| formula | symmetry | functional | result |
|---|---|---|---|
| CeYCu2O2S2 | P4mm | r2SCAN | formation energy per atom -2.22 eV/atom |
| Cd2Os(CN)6 | P-31m | r2SCAN | electric field gradient Vzz at Os -7.23 ×10²¹ V/m²; EFG asymmetry parameter η at the Os site 0.00; magnitude of e²qQ/h at the Os site 150 MHz; highest ν_NQR(Os) 75.1 MHz |
| Sr2TaO3N | Cmcm | r2SCAN shifted to the HSE06 gap | optical absorption coefficient for vertical transitions at a wavelength of 589 nm 4.7 per μm |
| Mg4AuGa3 | P4/mmm | r2SCAN | magnitude of e²qQ/h at the Au site 35.6 MHz; highest ν_NQR(Au) 17.8 MHz |
| Ca4AgZn | P4/mmm | r2SCAN | Ca 3d projected DOS at the Fermi level (states/eV per Ca atom) 0.53; Ag 4d projected DOS at the Fermi level (states/eV per Ag atom) 0.025; Zn 3d projected DOS at the Fermi level (states/eV per Zn atom) 0.006 |
| Rb2HgPdCl6 | I4/mmm | r2SCAN+rVV10 | magnitude of e²qQ/h at the Hg site 416 MHz; highest ν_NQR(Hg) 208 MHz |
| Cs2Pd2Au | R-3m | r2SCAN+rVV10 | electric field gradient Vzz at Au 31.1 ×10²¹ V/m²; EFG asymmetry parameter η at the Au site 0.00; magnitude of e²qQ/h at the Au site 412 MHz; highest ν_NQR(Au) 206 MHz |
| Ag3OsBr2Cl6 | C2/m | r2SCAN+rVV10 | electric field gradient Vzz at Os -11.3 ×10²¹ V/m²; EFG asymmetry parameter η at the Os site 0.20; magnitude of e²qQ/h at the Os site 236 MHz; highest ν_NQR(Os) 119 MHz |